{"formula": "BaB2C5H2", "sg": "C2/m", "xc": "r²SCAN", "enthalpy of formation [eV per atom]": -0.20}
{"formula": "Ti4C3Bi2", "sg": "P-3m1, no. 164", "xc": "r²SCAN", "enthalpy of formation [eV per atom]": -0.74}
{"formula": "tantala (Ta2O5)", "sg": "P42/mmc, no. 131", "xc": "r²SCAN", "enthalpy of formation [eV per atom]": -3.08, "lab value": "Ta2O5 (phase not stated): formation enthalpy = -2050 kJ/mol, or -3.04 eV/atom (293 K)"}
{"formula": "LuMnSi2", "sg": "C2/m, no. 12", "xc": "r²SCAN", "enthalpy of formation [eV per atom]": -0.52}
{"formula": "CrCoP", "sg": "P-62m", "xc": "r²SCAN", "enthalpy of formation [eV per atom]": -0.54}
{"formula": "Ni6As7", "sg": "P-6m2, no. 187", "xc": "r²SCAN", "enthalpy of formation [eV per atom]": -0.26}
{"formula": "ScCoSi", "sg": "Pnma", "xc": "r²SCAN", "enthalpy of formation [eV per atom]": -0.79}
{"formula": "half-Heusler FeTiTe", "xc": "r²SCAN", "enthalpy of formation [eV per atom]": -0.41}
{"formula": "Pt6In", "sg": "P63/m, no. 176", "xc": "r²SCAN", "enthalpy of formation [eV per atom]": -0.18}
{"formula": "LaZn3AlTi3O12", "sg": "R-3, no. 148", "xc": "r²SCAN", "enthalpy of formation [eV per atom]": -2.62}
{"formula": "TaW2Au", "sg": "P4/nmm, no. 129", "xc": "r²SCAN", "enthalpy of formation [eV per atom]": -0.03}
{"formula": "Tl2ZnB2O5", "sg": "P-1, no. 2", "xc": "r²SCAN", "enthalpy of formation [eV per atom]": -1.87}
{"formula": "CsYIr4Ge4", "sg": "P4/mmm", "xc": "r²SCAN+rVV10", "enthalpy of formation [eV per atom]": -0.57}
{"formula": "Ta8InTe", "sg": "P4/nmm, no. 129", "xc": "r²SCAN+rVV10", "enthalpy of formation [eV per atom]": -0.05}
{"formula": "Pt5SiSb", "sg": "P4/mmm, no. 123", "xc": "r²SCAN", "enthalpy of formation [eV per atom]": -0.44}
{"formula": "Bi2Hf5N4", "sg": "P-3m1, no. 164", "xc": "r²SCAN+rVV10", "enthalpy of formation [eV per atom]": -1.45}
{"formula": "Al2SeO6", "sg": "P42/mnm", "xc": "HSE06", "enthalpy of formation [eV per atom]": -1.95}
{"formula": "Ti5CN3", "sg": "P1, no. 1", "xc": "r²SCAN", "enthalpy of formation [eV per atom]": -1.61}
{"formula": "Ca2CdS3", "sg": "P-3m1, no. 164", "xc": "r²SCAN+rVV10", "enthalpy of formation [eV per atom]": -1.90}
{"formula": "ZnBeS2", "sg": "R3m, no. 160", "xc": "r²SCANh", "enthalpy of formation [eV per atom]": -1.08}
{"formula": "CsCdAl3Sn2Ge6Te4", "sg": "R-3m, no. 166", "xc": "r²SCAN+rVV10", "enthalpy of formation [eV per atom]": -0.30}
{"formula": "Ta3B2C2", "sg": "R-3m", "xc": "r²SCAN", "enthalpy of formation [eV per atom]": -0.69}
{"formula": "Ag2SeO4", "sg": "Fddd", "xc": "HSE06", "enthalpy of formation [eV per atom]": -0.49, "lab value": "formation enthalpy = -431 kJ/mol (orthorhombic, 298 K)"}
{"formula": "ScZr2VN4", "sg": "Cmmm, no. 65", "xc": "r²SCAN", "enthalpy of formation [eV per atom]": -1.85}